First-principles data

According to r2SCAN+rVV10, a short-circuited NbN(111)/Zn0.67Mg0.33O(0001)/NbN(111) capacitor with a wurtzite film and N-terminated electrodes (8 cation planes thick, ordered alloy with zigzag chains of the rarer cation, rock-salt NbN strained to fit the film, abrupt single-domain model, at the interface that the polarization points away from) (remark: not checked against measurements; an electrode reconstructed) has a number of contacts per unit area between film O and electrode Nb atoms of 11.0 per nm², a shortest O(film)–Nb(electrode) distance of 2.10 Å, an average contact length d_avg from oxygen in the film to niobium in the electrode of 2.26 Å, a number of contacts per unit area between film Zn and electrode Nb atoms of 7.3 per nm², a shortest Zn(film)–Nb(electrode) distance of 2.90 Å and an average contact length d_avg from zinc in the film to niobium in the electrode of 2.95 Å.
At the r2SCAN+rVV10 level, a short-circuited metal-ferroelectric-metal capacitor with (001)-oriented Pca21 Hf0.5Zr0.5O2 and NbN(110) electrodes (8 cation planes thick, ordered alloy, rock-salt NbN strained to fit the film, abrupt single-domain model, polarization counted from cubic fluorite, at the interface that the polarization points away from) (remark: not checked against measurements; the film reconstructed here) shows a number of contacts per unit area between film O and electrode Nb atoms of 15.1 per nm², a shortest O(film)–Nb(electrode) distance of 2.05 Å, an average contact length d_avg from oxygen in the film to niobium in the electrode of 2.17 Å, a number of contacts per unit area between film Hf and electrode N atoms of 3.8 per nm², a shortest Hf(film)–N(electrode) distance of 2.29 Å and an average contact length d_avg from hafnium in the film to nitrogen in the electrode of 2.38 Å.